First-principles data

Formula  Symmetry  Theory  g(EF) [per eV per atom]
MoRhIr6  P-6m2  r²SCAN  0.98
CrFeP2  Pmc21  r²SCAN  0.14
ThMgPd2Ge2  P-3m1  r²SCAN  0.50
Cr2N  P2/c  r²SCAN  0.10
TaNbCSe2  P3m1  r2SCAN+rVV10  0.18
Hf3ZrN3  I-43m  r²SCAN  0.45
LaPt3Ga4  P4/mmm  r²SCAN  0.48
Sc5AgIn6  Immm  r²SCAN  0.52
CePt2Zn  P63/mmc  r²SCAN  1.19
ThIrAl  P-62m  r²SCAN  0.52
Yb2CdSb2  Cmc21  r2SCAN+rVV10  0.25
Cu3TiTe3Se  R3m  r2SCAN+rVV10  0.94
Ca2Ni3PtSb4  P-4m2  r²SCAN  0.50
Zr3CoRh2  Cmmm  r²SCAN  0.64
CaMnTi2N4  Cmcm  r²SCAN  0.35
ScRh2Zn  P4/mmm  r²SCAN  0.35